Within r²SCAN0, a neutral Al_i center in SrCaAl4O8 (Imm2, no. 44) (cell size N_atoms = 42) is found to have a computed widest gap near the Fermi level of 2.927 eV, a computed gap between filled and empty levels of 2.738 eV, a net spin moment of the cell of 1 μB and a largest spin moment on one atom of 0.071 μB.